DFT results

[PBE] Ba3 Ca2 Mo2 O12 Sr1 (No. 115) (remark: doubtful: the cell and its end members may not have kept one structure): formation energy referenced to the Fm-3m phases of Ba2CaMoO6 and Sr2CaMoO6 = 0.996 meV/atom